{"compound": "nitrogen adatom on the clean AlN (101̄0) surface", "system": "surface concentration 1.08E14 cm-2", "method": "HSE06-D3//r2SCAN+rVV10", "remark": "not checked against measurements", "adsorption energy, defined as E(adsorbate/surface) − E(surface) − E(free adsorbate) [eV]": -2.64, "adsorption energy referenced to half a gas-phase N₂ molecule [eV]": 2.27}
{"compound": "O-precovered Ru(0001) (7.9 O per nm²) with adsorbed NH₃", "system": "surface cell area 1.02 nm²", "method": "RPBE//rev-vdW-DF2", "remark": "the same calculation in rev-vdW-DF2 missed its lab check on clean surfaces", "energy of adsorption (negative = exothermic) [eV]": -0.83, "shift in adsorption energy vs. the clean surface (positive if weaker) [eV]": -0.19}